Computed values

With r2SCAN, we obtain for AuCuTe in Pnma, #62 a formation energy of 0.03 eV atom⁻¹.
With r2SCAN+rVV10, we obtain for CsGaSnTe4 in P4/nbm, #125 a formation energy of -0.57 eV atom⁻¹.